Computed values

CaLa₃Ga₄ (#123) was studied in r2SCAN meta-GGA, where its mean Bader basin volume (Ca) equals 14.9 Å³, its mean Bader basin volume (La) equals 24.9 Å³ and its mean Bader basin volume (Ga) equals 30.2 Å³.